Relaxed structures from a DFT study of the gas-phase abstraction Ti(CH3CH(CH3)O)4 + OH → Ti(CH3CH(CH3)O)3(CH3C(CH3)O) + H2O

They can include metastable forms and fragments. Learned potentials proposed many of the starting structures.

The products' complex (12 C, 29 H, 5 O and 1 Ti atoms, doublet), relaxed in ωB97X-D3(BJ):
47
pbc="F F F"
Ti 0.22 -0.338 -0.045
C 1.481 0.458 3.839
H 0.604 1.119 3.921
H 1.247 -0.493 4.345
H 2.325 0.933 4.365
C 1.824 0.209 2.375
H 2.057 1.174 1.89
C 3.018 -0.723 2.198
H 3.918 -0.306 2.678
H 3.231 -0.867 1.128
H 2.805 -1.706 2.649
O 0.686 -0.35 1.731
C -1.471 -2.686 -2.154
H -2.027 -1.817 -1.766
H -2.154 -3.547 -2.22
H -1.15 -2.431 -3.185
C -0.282 -2.993 -1.289
H -1.219 -2.613 0.627
C 0.436 -4.303 -1.419
H -0.272 -5.144 -1.468
H 1.12 -4.459 -0.57
H 1.051 -4.328 -2.342
O 0.491 -1.944 -0.942
C 1.159 3.066 -0.734
H 1.65 3.159 0.247
H 0.075 2.958 -0.575
H 1.34 3.993 -1.302
C 1.697 1.855 -1.49
H 2.786 1.98 -1.638
C 1.029 1.669 -2.848
H -0.058 1.543 -2.718
H 1.427 0.773 -3.349
H 1.208 2.542 -3.496
O 1.53 0.683 -0.709
C -3.223 1.817 -1.017
H -2.645 2.741 -1.182
H -3.31 1.288 -1.978
H -4.234 2.093 -0.677
C -2.528 0.935 0.015
H -3.119 0.014 0.166
C -2.352 1.63 1.361
H -1.755 2.549 1.241
H -3.329 1.903 1.79
H -1.831 0.968 2.069
O -1.264 0.552 -0.499
O -1.387 -1.774 1.097
H -0.81 -1.78 1.877

The reactants' complex (12 C, 29 H, 5 O and 1 Ti atoms, doublet), relaxed in ωB97X-D3(BJ):
47
pbc="F F F"
Ti -0.378 -0.509 0.027
C 2.664 0.291 1.941
H 2.842 -0.274 1.013
H 2.794 1.363 1.72
H 3.423 -0.007 2.682
C 1.258 0.028 2.468
H 1.141 -1.054 2.666
C 0.95 0.802 3.743
H 1.643 0.515 4.55
H -0.079 0.598 4.077
H 1.052 1.885 3.567
O 0.304 0.391 1.471
C -0.024 -3.659 -1.591
H -1.115 -3.788 -1.657
H 0.46 -4.57 -1.979
H 0.268 -2.809 -2.228
C 0.393 -3.397 -0.148
H 0.09 -4.256 0.478
C 1.897 -3.183 -0.005
H 2.453 -4.075 -0.335
H 2.161 -2.981 1.045
H 2.217 -2.326 -0.62
O -0.31 -2.268 0.355
C 2.189 1.597 -1.985
H 3.026 0.952 -1.677
H 1.908 2.238 -1.134
H 2.532 2.247 -2.806
C 0.999 0.754 -2.428
H 1.301 0.125 -3.286
C -0.205 1.599 -2.828
H -0.502 2.252 -1.992
H -1.057 0.954 -3.091
H 0.037 2.233 -3.695
O 0.642 -0.133 -1.382
C -3.299 1.304 1.422
H -3.928 0.435 1.673
H -2.427 1.311 2.095
H -3.881 2.223 1.598
C -2.844 1.224 -0.031
H -2.212 2.102 -0.254
C -4.005 1.182 -1.016
H -4.641 0.305 -0.817
H -4.621 2.091 -0.928
H -3.631 1.113 -2.048
O -2.057 0.051 -0.207
O 0.275 3.007 0.567
H 0.3 2.115 1.008
